When LiGaW<sub>2</sub>O<sub>8</sub> (P2/c) is calculated with r2SCAN, the G is 58.0 GPa, the elastic modulus is 148 GPa, the Poisson's ratio σ is 0.28, the mass per unit volume is 7.39 g/cc, the bulk modulus is 107 GPa and the universal elastic anisotropy (A<sub>U</sub>) is 0.77. When Ti<sub>3</sub>PdZn<sub>4</sub> (Pmmn) is calculated with r2SCAN, the avg. Bader vol. (Ti) is 13.0 Å^3, the avg. Bader vol. (Pd) is 19.2 Å^3 and the avg. Bader vol. (Zn) is 15.5 Å^3. When Zr<sub>3</sub>As<sub>2</sub>P (P-3m1) is calculated with r2SCAN, the absorption cross section per unit volume of a small sphere in water from 400 to 700 nm is 18 μm²/μm³ and the absorption cross section per unit volume of a small sphere in water from 700 to 1350 nm is 9.6 μm²/μm³. We ran r2SCAN on YMn2Ga2C (#123) and found that its G is 76.8 GPa, its elastic modulus is 188 GPa, its Poisson's ratio σ is 0.23, its mass per unit volume is 6.44 g/cc, its bulk modulus is 115 GPa and its universal elastic anisotropy (A<sub>U</sub>) is 0.03. When GaSn<sub>5</sub>Te<sub>6</sub> (C2/m) is calculated with r2SCAN+rVV10, the N_4s(E<sub>F</sub>) of Ga in states/(eV·Ga atom) is 0.39, the N_4p(E<sub>F</sub>) of Ga in states/(eV·Ga atom) is 0.087, the N_5s(E<sub>F</sub>) of Sn in states/(eV·Sn atom) is 0.13, the N_5p(E<sub>F</sub>) of Sn in states/(eV·Sn atom) is 0.13, the N_5s(E<sub>F</sub>) of Te in states/(eV·Te atom) is 0.016 and the N_5p(E<sub>F</sub>) of Te in states/(eV·Te atom) is 0.31. When Y2CuGeBi (P63/mmc) is calculated with HSE06, the computed fundamental gap including spin–orbit effects is 0.00 eV. When La5InGa2 (I4/mcm) is calculated with r2SCAN, the In 5p PDOS per atom integrated over occupied states is 2.3, the normalized first moment of the occupied In 5p projected density of states about E<sub>F</sub> is -1.13 eV, the Ga 4s PDOS per atom integrated over occupied states is 1.2, the normalized first moment of the occupied Ga 4s projected density of states about E<sub>F</sub> is -5.83 eV, the Ga 4p PDOS per atom integrated over occupied states is 2.2 and the normalized first moment of the occupied Ga 4p projected density of states about E<sub>F</sub> is -1.30 eV. We ran r2SCAN+U+rVV10 on CsVBr<sub>3</sub> (P6<sub>3</sub>/mmc) and found that its effective mass of electrons in the (001) plane is 4.5 m_0 and its c-axis electron effective mass is 4.3 m_0. We ran HSE06 on NaLiO (P4/nmm) and found that its computed minimum direct band gap is 5.10 eV and its computed fundamental gap including spin–orbit effects is 5.09 eV. When ScHfZn<sub>6</sub> (Amm2) is calculated with r2SCAN, the absolute value of the nuclear quadrupole coupling constant of hafnium is 1023 MHz and the highest-frequency Hf NQR line is 218 MHz. We ran r2SCAN on Hf<sub>4</sub>MnIn (C2/c) and found that its avg. Bader vol. (Hf) is 19.5 Å^3, its avg. Bader vol. (Mn) is 19.6 Å^3 and its avg. Bader vol. (In) is 28.7 Å^3. We ran r2SCAN+U on SrCaTiNbO<sub>6</sub> (F-43m) and found that its magnetic moment at the Ti site is 0.10 μ_B and its magnetic moment at the Nb site is 0.06 μ_B.